{"formula": "4H-SiC", "case": "Ta interstitial, 4H polytype, charge +3, no free-carrier scattering, averaged over directions", "xc": "HSE06 (partly with r²SCAN force constants) + T-matrix and Boltzmann transport", "remark": "the same calculation in r2SCAN missed its lab check on dopants that give free carriers; the defect's scattering is probably a little low; from a small supercell, whose images affect the defect strongly", "threshold defect concentration (10% decrease in lattice thermal conductivity κ_lat, 300 K) [cm^-3]": 6.6e+17, "threshold defect concentration (50% decrease in lattice thermal conductivity κ_lat, 300 K) [cm^-3]": 1.5e+19}